Calculated properties

[SevenNet-0 (machine-learned potential)] MgCdMn4Te6 (magnesium cadmium manganese telluride) (P3m1, no. 156), using the MgCdZn4Te6 cell parameters: softest optical mode frequency at q = 0 (negative if unstable) = 15.55 cm-1
[DFT-r2SCAN] SrZnOTe (P63mc, no. 186), -0.75% biaxial strain parallel to (10-10): softest optical mode frequency at q = 0 (negative if unstable) = 43.94 cm-1, direction-averaged optical dielectric constant = 5.470, direction-averaged n(0) = 2.339
[DFT-r2SCAN] Zn2SnSiN4 (I-4, no. 82), +1% biaxial strain parallel to (001): softest optical mode frequency at q = 0 (negative if unstable) = 162.3 cm-1, direction-averaged optical dielectric constant = 5.721, direction-averaged n(0) = 2.392
[PET-OMAD-S (machine-learned potential)] MoReSi (molybdenum rhenium silicide) (P-62m, no. 189): softest optical mode frequency at q = 0 (negative if unstable) = 82.20 cm-1
[DFT-PBEsol] CuSbTe (Pmn21, no. 31): softest optical mode frequency at q = 0 (negative if unstable) = 49.84 cm-1, total EPC strength λ = 0.516, electron mean free path at 300 K = 6.865 nm
[BEEF-vdW] MgSnS2 (magnesium tin sulfide) (P3m1, no. 156): softest optical mode frequency at q = 0 (negative if unstable) = 59.72 cm-1
[DFT-PBEsol] InAl7As5Sb3 (R3m): softest optical mode frequency at q = 0 (negative if unstable) = 27.29 cm-1
[DFT-PBEsol] ZrIrAuZn intermetallic (I-4m2, no. 119): softest optical mode frequency at q = 0 (negative if unstable) = 100.1 cm-1
[DFT-PBEsol] MgZnS2 (P-4m2): softest optical mode frequency at q = 0 (negative if unstable) = 99.65 cm-1, direction-averaged optical dielectric constant = 5.049, direction-averaged n(0) = 2.247, birefringence (n_e − n_o) = -0.034
[DFT-r2SCAN] MgZnTe2 (Pmn21): softest optical mode frequency at q = 0 (negative if unstable) = 40.98 cm-1, orientation-averaged phonon thermal conductivity at 300 K = 9.454 W m-1 K-1, lattice thermal conductivity (κ_xx + κ_yy + κ_zz)/3 at 300 K with one isotope per element = 9.781 W m-1 K-1
[DFT-PBEsol] Ca4PCl5 (C2/m), -1% uniaxial strain along [100]: softest optical mode frequency at q = 0 (negative if unstable) = 56.36 cm-1, direction-averaged optical dielectric constant = 3.663, direction-averaged n(0) = 1.914
[DFT-PBEsol] AcSBr (P4/nmm, no. 129): softest optical mode frequency at q = 0 (negative if unstable) = 62.49 cm-1, direction-averaged optical dielectric constant = 5.027, direction-averaged n(0) = 2.242, birefringence (n_e − n_o) = -0.096
[MACE-MPA-0 (machine-learned potential)] MgRhZn intermetallic (Imma, no. 74): softest optical mode frequency at q = 0 (negative if unstable) = 43.93 cm-1
[DFT-r2SCAN] LaTeF (P63/mmc, no. 194): softest optical mode frequency at q = 0 (negative if unstable) = 75.84 cm-1, orientation-averaged phonon thermal conductivity at 300 K = 4.923 W m-1 K-1, κ_L perpendicular to c at 300 K = 4.536 W m-1 K-1, c-axis lattice thermal conductivity at 300 K = 5.698 W m-1 K-1, lattice thermal conductivity (κ_xx + κ_yy + κ_zz)/3 at 300 K with one isotope per element = 5.048 W m-1 K-1
[DFT-PBEsol] Rb4SiCN4 (C2/m, no. 12), using the K4SiCN4 cell parameters: softest optical mode frequency at q = 0 (negative if unstable) = 29.68 cm-1, direction-averaged optical dielectric constant = 3.397, direction-averaged n(0) = 1.843
[PET-OMat-S (machine-learned potential)] InN (indium nitride) (P-6m2, no. 187): softest optical mode frequency at q = 0 (negative if unstable) = 175.8 cm-1